Q: What does PBE give for the neutral oxygen vacancy in Hf<sub>5</sub>N<sub>5</sub>O<sub>2</sub> (C2/m) (relative to the pure elements, supercell of 36 atoms)?
A: The defect formation enthalpy ΔH<sub>f</sub> is 6.04 eV.